First-principles data

BiYbO$_{2}$ (R-3m, rhombohedral); MACE-MPA-0 (machine-learned potential); E$_{f}$: -2.13 eV atom⁻¹